Ag3AuC4N4S4 (P1, #1) by r2SCAN => density 4.249 g/cm³, mean distance to the nearest neighbour 1.514 Å, lattice constant a 5.967 Å, lattice constant b 6.036 Å, lattice constant c 8.221 Å, mean distance from Ag to its nearest neighbour 2.101 Å
Ta8Ag3Au intermetallic (P1, #1) by r2SCAN => density 15.24 g/cm³, mean distance to the nearest neighbour 2.762 Å, lattice constant a 5.490 Å, lattice constant b 6.803 Å, lattice constant c 7.126 Å, mean distance from Au to its 14 nearest neighbours 3.063 Å
K3Na3Cd3Sn2PbS12 (C2, #5) by r2SCAN => density 3.469 g/cm³, mean distance to the nearest neighbour 2.584 Å, lattice constant a 22.21 Å, lattice constant b 8.736 Å, lattice constant c 7.031 Å, β of the conventional cell 108.3 °
Cd4Zn2Se3STe2 (Cm) by PBEsol => density 5.545 g/cm³, mean distance to the nearest neighbour 2.565 Å, lattice constant a 22.39 Å, lattice constant b 4.252 Å, lattice constant c 7.357 Å, β of the conventional cell 109.1 °